{"formula": "Ti diffusion along the coincidence interface of Rh(111) with Si-terminated 3C-SiC(111)", "case": "matched at 4:3 surface cells, rotated by 30°, SiC strained by 0.7% and 0.7%", "xc": "RPBE", "remark": "the same calculation in r2SCAN missed its lab check; an idealized interface", "Em of the Ti–vacancy complex on Rh sites, ∥ [1̄01] [eV]": 1.76, "Em of the Ti–vacancy complex on Rh sites, ∥ [12̄1] [eV]": 1.76}